Calculated properties

At the r2SCAN+rVV10 level, a shorted capacitor of polar (Pca21) ZrO2 (001) between W(110) electrodes (8 cation planes thick, bcc W strained to fit the film, abrupt single-domain model, polarization counted from cubic fluorite, with 1 O removed for each outermost cation at its top interface, polarized away from the top interface, at the interface that the polarization points toward) (remark: not checked against measurements) shows a number of contacts per unit area between film O and electrode W atoms of 8.8 per nm², a minimum O(film)–W(electrode) interatomic distance d_min of 2.01 angstrom, an average length of interfacial contacts between O atoms of the film and W atoms of the electrode of 2.08 angstrom, a number of contacts per unit area between film Zr and electrode W atoms of 28.8 per nm², a minimum Zr(film)–W(electrode) interatomic distance d_min of 2.83 angstrom and an average length of interfacial contacts between Zr atoms of the film and W atoms of the electrode of 3.24 angstrom.